Computed values

r2SCAN on HSE06 geometries predicts that an In vacancy (V_In) in ZnGaInO4 in P2/m (Ga and Zn ordered in rows, charge -2, spin 1/2, on the In site with 6 O at a mean 2.19 Å, about Cs symmetry, nucleus: Ga with 5 O at 1.86 to 2.21 Å, 4.62 Å from the atom with the most spin, mean of 2 alike) has a ⁶⁹Ga quadrupole coupling constant of -10.4 MHz and an integrated spin magnetization in the atom's Voronoi volume of 0.000 electrons. r2SCAN gives a Ga atom (bonded to 4 O at 1.81 to 1.93 Å) (the higher in coupling of 2 such) in am-Ga2O3 (defect-free, melt-quenched sample 2) (remark: such values missed their lab check; a learned potential made the glass) a ⁷¹Ga QCC (C_Q) of 22.4 MHz and a ηQ of 0.61. HSE06 + one-dimensional multiphonon theory gives F on O's site in alpha-quartz SiO2 in P3221 (net spin 0 μB at charge +1 and 1 μB at charge 0) (remark: one charge is never the lowest (negative U); one vibration describes it poorly; from an extrapolated curve; other routes probably dominate; near or past the s-wave limit, so it only shows fast capture; such values missed their lab check badly, and real capture can be far faster) a direct multiphonon electron capture cross-section at 300 K, charge state +1 of 5.3e-17 cm², a direct multiphonon electron capture cross-section at 150 K, charge state +1 of 1.5e-19 cm², a direct multiphonon electron capture cross-section at 450 K, charge state +1 of 8.8e-16 cm², a direct multiphonon rate coefficient for electron capture at T = 300 K into the defect with initial charge q = +1 of 8.9e-10 cm³/s and an apparent activation energy for thermally activated electron capture, from σn(T) near 300 K, capture at charge +1 of 0.20 eV. LAK on r2SCAN geometries gives a Ga atom (bonded to 4 O; 2.92 Å from the defect) at interstitial H (charge -1; as a hydroxyl; nearest metals Ga at 2.4 Å, In at 2.6 Å, Ga at 2.9 Å, Ga at 3.0 Å and Ga at 3.1 Å) in amorphous In-Ga oxide (In:Ga = 1:1) (remark: such values missed their lab check; a learned potential made the glass; metals trap two of the electrons, and in HSE06 such forms are almost never as stable as charge +1; includes a lasting rearrangement of the glass) a ⁷¹Ga QCC (C_Q) of 17.3 MHz.